Simulation summary

crystal	space group	system	method	remark	result
TiCrAl6	P4/mmm	-	r²SCAN	-	density of states within about 0.4 eV of the Fermi level 0.366 states/eV per atom; spin polarisation near the Fermi level -24.70 %; largest spin moment on one atom 2.798 μB
Mg2Si	P-62m	Al substituting for Si (site 2 of 2), 1 in 18	LDA	-	density of states within about 0.4 eV of the Fermi level 0.251 states/eV per atom
Ti3NbC2N2	Cmmm	neutral C vacancy, 32-atom cell	r2SCAN+SOC	-	density of states within about 0.4 eV of the Fermi level 0.370 states/eV per atom
NbCu2Zn3	P4/mmm	-	r²SCAN	-	density of states within about 0.4 eV of the Fermi level 0.347 states/eV per atom
AgCu2Al4	R-3m	Hg substituting for Al (next to 12 Al), 1 in 16	r2SCAN+SOC	-	density of states within about 0.4 eV of the Fermi level 0.261 states/eV per atom
titanium zirconium tantalum selenide (TiZr2TaSe8)	C2/m	As-for-Se substitution (site 1 of 4), 1 of 16 replaced	HSE12	-	density of states within about 0.4 eV of the Fermi level 0.215 states/eV per atom
Ca2LaAl9 intermetallic	C2/m	-	r2SCAN+D4	-	density of states within about 0.4 eV of the Fermi level 0.415 states/eV per atom
CsNaHgF6	P312	neutral F vacancy, 27-atom cell	HSE	doubtful: the run may have ended in a false, metastable or unconverged electronic or spin state	density of states within about 0.4 eV of the Fermi level 0.346 states/eV per atom
vanadium molybdenum niobium sulfide (VMo2NbS8)	Cm	neutral vacancy on the S sublattice (site 8 of 8), simulation box of 24 atoms	GGA-PBEsol	-	density of states within about 0.4 eV of the Fermi level 0.461 states/eV per atom
CaNi5Al7	Imm2	neutral Ni vacancy (next to 6 Al and 4 Ni), 26-atom cell	GGA-PBEsol	-	density of states within about 0.4 eV of the Fermi level 0.485 states/eV per atom
TaPd	P4/nmm	-	GGA-PBEsol	-	density of states within about 0.4 eV of the Fermi level 0.603 states/eV per atom
Pd3CuGa2 intermetallic	P4/mmm	Pt-for-Cu substitution, 1 of 4 replaced	GGA-PBEsol	-	density of states within about 0.4 eV of the Fermi level 0.351 states/eV per atom